Q: What does r2SCAN + spin-orbit coupling give for Ag2Cr2O7 [P-1] (remark: The undoped crystal's own electrons and holes change the coefficient by 10 μV/K or more up to 10¹⁸ per cm³ at 900 K, and the second set's often at heavier doping and lower temperature too. Those values hang on the gap, and on giving electrons and holes the same relaxation time. r2SCAN usually makes a gap too narrow. HSE06 gives these bands a gap of 2.42 eV)?
A: The S_undoped(900 K) with DOS scattering is 223 uV/K.

Q: What does r²SCAN give for YbGa4 [C2/m]?
A: The r.m.s. amplitude of vibration of ytterbium parallel to the a axis at 298 K is 0.127 Å, the Yb rms displacement from equilibrium along b, ⟨u_b²⟩^(1/2), at 298 K is 0.128 Å, the rms vibrational amplitude of ytterbium in the c direction at 298 K is 0.131 Å, the r.m.s. amplitude of vibration of gallium parallel to the a axis at 298 K is 0.125 Å, the Ga rms displacement from equilibrium along b, ⟨u_b²⟩^(1/2), at 298 K is 0.122 Å and the rms vibrational amplitude of gallium in the c direction at 298 K is 0.108 Å.

Q: What does r²SCAN give for Ca₄N₄Si [P2₁/c, no. 14] (300 K)?
A: The κph is 3.5 W m-1 K-1, the isotope-pure lattice thermal conductivity (LTC) is 3.5 W m-1 K-1, the lattice thermal conductivity at a crystallite size of 100 nm is 2.6 W m-1 K-1, the phonon thermal diffusivity Dph is 1.6 mm²/s, the volumetric heat capacity at constant volume is 2.14 MJ/(m³ K) and the heat-capacity-weighted phonon–phonon linewidth in per cent of frequency is 1.8.

Task: estimate the r2SCAN+rVV10 result for Ag₂In₂STe₃ [C2, no. 5] (300 K).
Answer: frequency below which phonons contribute 50% of κL in 100 nm grains 27 cm⁻¹ and frequency below which phonons contribute 90% of κL in 100 nm grains 76 cm⁻¹

Task: estimate the r²SCAN result for AlCrGa₂S₆ [C2/c, no. 15] (300 K).
Answer: frequency below which phonons contribute 50% of κL in 100 nm grains 64 cm⁻¹ and frequency below which phonons contribute 90% of κL in 100 nm grains 164 cm⁻¹

Task: estimate the HSE06 + spin-orbit coupling result for Ba2SnSbP [P21/m].
Answer: S_undoped(300 K) with DOS scattering -403 uV/K, S_undoped(600 K) with DOS scattering -231 uV/K and S_undoped(900 K) with DOS scattering -173 uV/K

Task: estimate the r2SCAN and HSE06 result for MnN₃Sr₂ [P1̄, no. 2].
Answer: high-frequency dielectric constant 5.96, ionic contribution to the dielectric constant 12.8, refractive index 2.44, refractive index anisotropy (Δn) 0.396, R (below Eg) 0.175 and electronic polarizability 13.8 Å³ per formula unit

Task: estimate the r²SCAN result for InMg₂O₆Ta [R3, no. 146] (300 K).
Answer: κph 8.7 W m-1 K-1, isotope-pure lattice thermal conductivity (LTC) 8.7 W m-1 K-1, lattice thermal conductivity at a crystallite size of 100 nm 4.9 W m-1 K-1, phonon thermal diffusivity Dph 3.1 mm²/s, volumetric heat capacity at constant volume 2.80 MJ/(m³ K) and heat-capacity-weighted phonon–phonon linewidth in per cent of frequency 1.7

Task: estimate the r2SCAN+rVV10 result for FeTaTe3 [P21/m] (at 300 K).
Answer: median heat-carrier speed in the least thermally conductive direction 0.91 km s⁻¹ and median lifetime of the phonons responsible for heat conduction along the hardest heat-flow direction 79 ps

Task: estimate the HSE06 + spin-orbit coupling result for electrons in WMoS4 [P-6m2].
Answer: peak thermoelectric power factor per relaxation time at room temperature for a thermopower magnitude of 100 μV/K or more 9.8 ×10¹⁰ W/(m K² s)

Task: estimate the r²SCAN result for F₆PbPt [R3̄m, no. 166] (remark: has imaginary modes).
Answer: softest phonon mode frequency (negative if unstable) -65 cm⁻¹ and phonon cutoff frequency 629 cm⁻¹

Q: What does r2SCAN+rVV10 and r2SCAN give for AgI [F-43m] (remark: signs depend on the cell's orientation)?
A: The d14 coefficient is 35.7 pC/N.